Cs₂Li₃I₅ [C2/m], (010) facet, terminated by Cs₂Li₃I₅ over Cs₂Li₃I₅, from the bulk band edges by HSE06 hybrid DFT -> ionization potential 6.15 eV
InAlN₂ [Pna2₁], (100) facet, terminated by InN over Al, from the bulk band edges by HSE06 hybrid DFT -> ionization potential 6.25 eV